formula  case  theory  remark  result
an adlayer of acac on Sc/Si-terminated ScSi(010) (axes c < a < b)  1.16 nm² cell, acac: acetylacetonate  r2SCAN+rVV10//rev-vdW-DF2  not checked against measurements  adlayer formation energy per adsorbate at 0.9 nm⁻², from CH$_4$(g), H$_2$O(g) and H$_2$(g) 2.74 eV; adlayer formation energy per adsorbate at 2.6 nm⁻², from CH$_4$(g), H$_2$O(g) and H$_2$(g) 2.60 eV; adlayer formation energy per adsorbate at 3.4 nm⁻², from CH$_4$(g), H$_2$O(g) and H$_2$(g) 2.74 eV
Mo adatoms on Mo(321)  slab cell with a surface area of 1.11 nm²  optB88-vdW//rev-vdW-DF2  not checked against measurements  E$_f$ per adsorbate at 0.9 nm⁻² (average, referenced to bulk Mo) 0.50 eV; E$_f$ per adsorbate at 5.4 nm⁻² (average, referenced to bulk Mo) -0.02 eV; E$_f$ per adsorbate at 10.8 nm⁻² (average, referenced to bulk Mo) 0.00 eV; E$_f$ per adsorbate at 16.2 nm⁻² (average, referenced to bulk Mo) 0.00 eV
cyclopentadienyl adsorbates on the Al/Ni-terminated NiAl(110) surface  slab cell with a surface area of 1.64 nm²  RPBE//rev-vdW-DF2  not checked against measurements; lies above a mixture of thinner and denser layers in rev-vdW-DF2  ΔE$_f$ per adsorbate at 3.7 nm^-2 vs. CH$_4$(g) and H$_2$(g), mean 7.49 eV
an adlayer of CHC on Si-terminated CoSi2(111)  1.12 nm² cell  RPBE//rev-vdW-DF2  not checked against measurements  ΔE$_f$ per adsorbate at 8.1 nm^-2 vs. CH$_4$(g) and H$_2$(g), mean 4.26 eV
layer of C adatoms on C54-TiSi$_2$(131) with Si/Ti termination (lattice constants a < b < c)  slab cell with a surface area of 1.11 nm²  r2SCAN+rVV10//rev-vdW-DF2  not checked against measurements; the surface itself rearranges; at best metastable in rev-vdW-DF2; may be far too high, as forms that rebuild the surface were set aside  ΔE$_f$ per adsorbate at 10.9 nm^-2 vs. CH$_4$(g) and H$_2$(g), mean 2.09 eV
Ru(10$\bar{1}$5) slab with a CH adsorbate layer  slab cell with a surface area of 1.35 nm²  r2SCAN+rVV10//rev-vdW-DF2  -  ΔE$_f$ per adsorbate at 0.7 nm^-2 vs. CH$_4$(g) and H$_2$(g), mean 0.41 eV; ΔE$_f$ per adsorbate at 3.0 nm^-2 vs. CH$_4$(g) and H$_2$(g), mean 0.40 eV; ΔE$_f$ per adsorbate at 5.9 nm^-2 vs. CH$_4$(g) and H$_2$(g), mean 0.59 eV; ΔE$_f$ per adsorbate at 8.9 nm^-2 vs. CH$_4$(g) and H$_2$(g), mean 0.71 eV; ΔE$_f$ per adsorbate at 11.8 nm^-2 vs. CH$_4$(g) and H$_2$(g), mean 0.77 eV; ΔE$_f$ per adsorbate at 12.6 nm^-2 vs. CH$_4$(g) and H$_2$(g), mean 0.87 eV
an adlayer of Cp on Al/Co-terminated CoAl(110)  1.6 nm² cell  rev-vdW-DF2  not checked against measurements; lies above a mixture of thinner and denser layers in rev-vdW-DF2  ΔE$_f$ per adsorbate at 3.8 nm^-2 vs. CH$_4$(g) and H$_2$(g), mean 5.00 eV
layer of adsorbed OH on Si-terminated TiSi(210) (lattice parameters b < c < a)  slab cell with a surface area of 0.97 nm²  RPBE//rev-vdW-DF2  not checked against measurements; the surface itself rearranges; lies above a mixture of thinner and denser layers in rev-vdW-DF2  ΔE$_f$ per adsorbate at 14.4 nm^-2 vs. H$_2$O(g) and H$_2$(g), mean -0.37 eV
H-covered NiSi$_2$(111) surface with Si termination (atomic H adlayer)  slab cell with a surface area of 1.15 nm²  optB88-vdW//rev-vdW-DF2  not checked against measurements  average formation energy per adsorbed species at 0.9 per square nanometre, relative to H$_2$ in the gas phase -0.30 eV; average formation energy per adsorbed species at 2.6 per square nanometre, relative to H$_2$ in the gas phase -0.29 eV; average formation energy per adsorbed species at 5.2 per square nanometre, relative to H$_2$ in the gas phase -0.27 eV; average formation energy per adsorbed species at 7.8 per square nanometre, relative to H$_2$ in the gas phase -0.26 eV; average formation energy per adsorbed species at 10.4 per square nanometre, relative to H$_2$ in the gas phase -0.16 eV; average formation energy per adsorbed species at 13.0 per square nanometre, relative to H$_2$ in the gas phase -0.09 eV
an adlayer of Me-amd on Ni/Si-terminated NiSi(010) (axes b < a < c)  1.73 nm² cell, Me-amd: N,N'-dimethylacetamidinate  r2SCAN+rVV10//rev-vdW-DF2  not checked against measurements  adlayer formation energy per adsorbate at 0.6 nm⁻², from CH$_4$(g), NH$_3$(g) and H$_2$(g) 2.40 eV; adlayer formation energy per adsorbate at 1.2 nm⁻², from CH$_4$(g), NH$_3$(g) and H$_2$(g) 2.51 eV; adlayer formation energy per adsorbate at 1.7 nm⁻², from CH$_4$(g), NH$_3$(g) and H$_2$(g) 2.63 eV; adlayer formation energy per adsorbate at 2.3 nm⁻², from CH$_4$(g), NH$_3$(g) and H$_2$(g) 2.76 eV; adlayer formation energy per adsorbate at 2.9 nm⁻², from CH$_4$(g), NH$_3$(g) and H$_2$(g) 2.89 eV; adlayer formation energy per adsorbate at 3.5 nm⁻², from CH$_4$(g), NH$_3$(g) and H$_2$(g) 3.13 eV
CN overlayer on tetragonal WSi$_2$(112) with Si termination  slab cell with a surface area of 1.24 nm²  RPBE//rev-vdW-DF2  not checked against measurements; the surface itself rearranges; at best metastable in rev-vdW-DF2; may be far too high, as forms that rebuild the surface were set aside  adlayer formation energy per adsorbate at 14.5 nm⁻², from CH$_4$(g), NH$_3$(g) and H$_2$(g) 3.50 eV
atomic bromine on Al-terminated gamma-TiAl(110)  slab cell with a surface area of 1.37 nm²  optB88-vdW//rev-vdW-DF2  not checked against measurements; the surface itself rearranges  average formation energy per adsorbed species at 4.4 per square nanometre, relative to Br$_2$ in the gas phase -1.96 eV; average formation energy per adsorbed species at 5.8 per square nanometre, relative to Br$_2$ in the gas phase -1.97 eV; average formation energy per adsorbed species at 7.3 per square nanometre, relative to Br$_2$ in the gas phase -1.96 eV
Rh(111) slab with a BH adsorbate layer  slab cell with a surface area of 1.01 nm²  r2SCAN+rVV10//rev-vdW-DF2  the slab's lower magnetic state isn't used  ΔE$_f$ per adsorbate at 15.9 nm^-2 vs. BH$_3$(g) and H$_2$(g), mean -2.00 eV; ΔE$_f$ per adsorbate at 17.9 nm^-2 vs. BH$_3$(g) and H$_2$(g), mean -1.80 eV; ΔE$_f$ per adsorbate at 19.9 nm^-2 vs. BH$_3$(g) and H$_2$(g), mean -1.64 eV; ΔE$_f$ per adsorbate at 23.8 nm^-2 vs. BH$_3$(g) and H$_2$(g), mean -1.33 eV
an adlayer of N(CH3)2 on Si-terminated IrSi(011) (axes b < a < c)  1.57 nm² cell  RPBE//rev-vdW-DF2  not checked against measurements; a forced packing, past saturation  adlayer formation energy per adsorbate at 5.7 nm⁻², from CH$_4$(g), NH$_3$(g) and H$_2$(g) 2.71 eV
adlayer of MeCp on Hf/N-terminated HfN(100)  slab cell with a surface area of 1.54 nm²  optB88-vdW//rev-vdW-DF2  not checked against measurements; the program warned about an electronic state  ΔE$_f$ per adsorbate at 3.9 nm^-2 vs. CH$_4$(g) and H$_2$(g), mean 4.98 eV; ΔE$_f$ per adsorbate at 4.5 nm^-2 vs. CH$_4$(g) and H$_2$(g), mean 5.29 eV
Co(0001) slab with an Al(CH$_3$) adsorbate layer  slab cell with a surface area of 0.85 nm²  r2SCAN+rVV10//rev-vdW-DF2  not checked against measurements; its magnetic state may differ from rev-vdW-DF2's  mean reaction energy per adsorbate for forming the adlayer from Al(s), CH$_4$(g) and H$_2$(g), at 4.7 nm⁻² -0.61 eV; mean reaction energy per adsorbate for forming the adlayer from Al(s), CH$_4$(g) and H$_2$(g), at 5.9 nm⁻² -0.59 eV; mean reaction energy per adsorbate for forming the adlayer from Al(s), CH$_4$(g) and H$_2$(g), at 7.1 nm⁻² -0.60 eV; mean reaction energy per adsorbate for forming the adlayer from Al(s), CH$_4$(g) and H$_2$(g), at 8.2 nm⁻² -0.57 eV; mean reaction energy per adsorbate for forming the adlayer from Al(s), CH$_4$(g) and H$_2$(g), at 9.4 nm⁻² -0.38 eV; mean reaction energy per adsorbate for forming the adlayer from Al(s), CH$_4$(g) and H$_2$(g), at 10.6 nm⁻² -0.27 eV
adlayer of Cp on Si-terminated ZrSi2(021) (axes c < a < b)  slab cell with a surface area of 1.53 nm²  rev-vdW-DF2  not checked against measurements  ΔE$_f$ per adsorbate at 0.7 nm^-2 vs. CH$_4$(g) and H$_2$(g), mean 5.03 eV; ΔE$_f$ per adsorbate at 1.3 nm^-2 vs. CH$_4$(g) and H$_2$(g), mean 5.04 eV; ΔE$_f$ per adsorbate at 2.0 nm^-2 vs. CH$_4$(g) and H$_2$(g), mean 5.15 eV; ΔE$_f$ per adsorbate at 2.6 nm^-2 vs. CH$_4$(g) and H$_2$(g), mean 5.32 eV; ΔE$_f$ per adsorbate at 3.3 nm^-2 vs. CH$_4$(g) and H$_2$(g), mean 5.47 eV; ΔE$_f$ per adsorbate at 3.9 nm^-2 vs. CH$_4$(g) and H$_2$(g), mean 5.54 eV
(CH$_3$)$_3$CN adlayer on the Si-terminated Mo$_5$Si$_3$ (110) facet  slab cell with a surface area of 1.68 nm²  r2SCAN+rVV10//rev-vdW-DF2  not checked against measurements; at best metastable in rev-vdW-DF2; a forced packing, past saturation; may be far too high, as forms that rebuild the surface were set aside  adlayer formation energy per adsorbate at 6.0 nm⁻², from CH$_4$(g), NH$_3$(g) and H$_2$(g) 4.67 eV
an adlayer of atomic N on Si-terminated hexagonal MoSi2(10-11)  1.07 nm² cell  rev-vdW-DF2  not checked against measurements; the surface itself rearranges; lies above a mixture of thinner and denser layers in rev-vdW-DF2  average formation energy per adsorbed species at 5.6 per square nanometre, relative to N$_2$ in the gas phase -0.67 eV; average formation energy per adsorbed species at 7.5 per square nanometre, relative to N$_2$ in the gas phase -0.76 eV; average formation energy per adsorbed species at 9.4 per square nanometre, relative to N$_2$ in the gas phase -0.90 eV; average formation energy per adsorbed species at 11.2 per square nanometre, relative to N$_2$ in the gas phase -0.93 eV; average formation energy per adsorbed species at 13.1 per square nanometre, relative to N$_2$ in the gas phase -0.98 eV
N(CH$_3$)$_2$ adlayer on the Al-terminated Al$_3$Ta (110) facet  slab cell with a surface area of 1.4 nm²  optB88-vdW//rev-vdW-DF2  not checked against measurements; lies above a mixture of thinner and denser layers in rev-vdW-DF2  adlayer formation energy per adsorbate at 5.0 nm⁻², from CH$_4$(g), NH$_3$(g) and H$_2$(g) 1.02 eV
atomic Cl adlayer on Ni(111)  slab cell with a surface area of 0.85 nm²  optB88-vdW//rev-vdW-DF2  not checked against measurements  average formation energy per adsorbed species at 9.4 per square nanometre, relative to Cl$_2$ in the gas phase -1.83 eV; average formation energy per adsorbed species at 10.6 per square nanometre, relative to Cl$_2$ in the gas phase -1.67 eV; average formation energy per adsorbed species at 13.0 per square nanometre, relative to Cl$_2$ in the gas phase -1.11 eV
adsorbed C atoms on the Ru/Si-terminated RuSi(110) facet, CsCl prototype  slab cell with a surface area of 0.97 nm²  rev-vdW-DF2  not checked against measurements; the surface itself rearranges  ΔE$_f$ per adsorbate at 5.1 nm^-2 vs. CH$_4$(g) and H$_2$(g), mean 2.52 eV; ΔE$_f$ per adsorbate at 13.4 nm^-2 vs. CH$_4$(g) and H$_2$(g), mean 2.65 eV
adlayer of CH$_2$CHCH$_2$ on the Si-terminated (011) surface of MnP-type RhSi (lattice parameters b < a < c)  slab cell with a surface area of 1.58 nm²  optB88-vdW//rev-vdW-DF2  not checked against measurements  ΔE$_f$ per adsorbate at 6.3 nm^-2 vs. CH$_4$(g) and H$_2$(g), mean 2.62 eV; ΔE$_f$ per adsorbate at 7.6 nm^-2 vs. CH$_4$(g) and H$_2$(g), mean 2.98 eV
CH$_2$CHCH$_2$ on CoSi(100) with mixed Co/Si termination  slab cell with a surface area of 1.17 nm²  RPBE//rev-vdW-DF2  not checked against measurements; lies above a mixture of thinner and denser layers in rev-vdW-DF2  ΔE$_f$ per adsorbate at 6.0 nm^-2 vs. CH$_4$(g) and H$_2$(g), mean 4.06 eV